Computed values

DD-r2SCAN predicts that Sn on Ga's site next to interstitial H in wurtzite GaN (space group P63mc) (net spin 1 μB at charge +1 and 0 μB at charge 0, in a metastable form at charge +1) (remark: one charge is never the lowest (negative U); such barriers missed their lab check, and real ones can be far lower) has a Marcus barrier for electron capture in charge state +1 of 0.45 eV, a classical barrier for hole capture at charge state 0 (configuration-coordinate diagram) of 0.16 eV and a non-radiative hole-capture barrier by Marcus theory, starting from charge state 0 of 0.03 eV. LAK on r2SCAN geometries predicts that an O atom (of a hydroxyl; neighbours Ga at 1.91 Å (which has 5 O), Ga at 1.99 Å (5 O); H at 0.989 Å; 0.99 Å from the defect) at interstitial H (charge -1; as a hydroxyl; nearest metals In at 2.4 Å, Ga at 2.4 Å, Ga at 2.5 Å, Ga at 2.8 Å and Ga at 3.1 Å) in amorphous In-Ga mixed oxide with a molar In-to-Ga ratio of 1:1 (remark: such values missed their lab check; a learned potential made the glass; it may ionize in a larger cell; metals trap two of the electrons, and in HSE06 such forms are almost never as stable as charge +1) has a ¹⁷O NMR quadrupolar coupling parameter C_Q of -6.45 MHz and a quadrupole asymmetry parameter η of 0.21.